formula; system; functional; remark; result
unsupported (110) slab of rutile GeO₂ (space group P42/mnm) containing 6 cation layers; 2×1 cell, bare, doped with 2 La for Ge and 1 O vacancy per 36 Å² cell, dopants in the second cation layer; r2SCAN+rVV10; "not checked against measurements; the k-mesh can miss a band edge"; "ionisation energy I for the face near the dopant sites 6.59 eV; ionisation energy of the far face 8.19 eV; E_vac − E_CBM at the surface near the dopants 4.88 eV; electron affinity of the far surface 6.48 eV; calculated bandgap energy (counting any surface states) 1.70 eV"
single Hf atom on Te-deficient freestanding monolayer 1H-MoTe₂, one Te atom removed from the top surface; -; RPBE on r2SCAN+rVV10 geometries; the same calculation in r2SCAN+rVV10 missed its lab check; "E_sheet + E_free atom − E_sheet+atom at the most stable site 6.09 eV; ETS − E_free atom for penetration through the sheet -3.59 eV; relative energy of the deepest site (zero: adatom on pristine sheet) -4.79 eV; transition-state energy for passing through the sheet, relative to an adatom on the pristine sheet -2.30 eV"
gallium arsenide (GaAs); interstitial palladium (Pdᵢ), in the lowest form on its migration path; HSE; "a rival form or path lies close; the same calculation in r2SCAN missed its lab check"; "minimum principal component of the elastic dipole tensor for q = 0 (positive = expansive) 5.6 eV; middle principal value of the elastic dipole tensor Pij at q = 0 (positive = expands the crystal) 7.1 eV; largest principal value of the elastic dipole tensor in charge state 0 (positive for lattice expansion) 7.1 eV"
zinc oxide (ZnO); arsenic dopant on a zinc site (As_Zn), net spin 0 μB at charge +3 and 1 μB at charge +2; HSE; "one charge is never the lowest (negative U); such values missed their lab check"; "reorganization energy in charge state +3, from the optimized geometry of charge state +2 1.51 eV; electron–phonon coupling strength (Huang–Rhys factor) in charge state +3, from the geometry of charge state +2 30; effective harmonic phonon energy of the q = +3 potential energy curve in the +3/+2 configuration coordinate diagram 48 meV; effective harmonic phonon energy of the q = +2 potential energy curve in the +3/+2 configuration coordinate diagram 31 meV"